{"formula": "HfSnS4", "sg": "Imma, No. 74", "xc": "mBJ", "calculated max. energy gap near E_F [eV]": 1.235, "calculated E_LUMO − E_HOMO [eV]": 1.235}
{"formula": "ordered Ga0.75Al0.25As(010) surface", "sg": "Cm, No. 8", "case": "film 6.1 angstroms in thickness", "xc": "PBE+D3(BJ)", "E_vac − E_CBM [eV]": 4.63}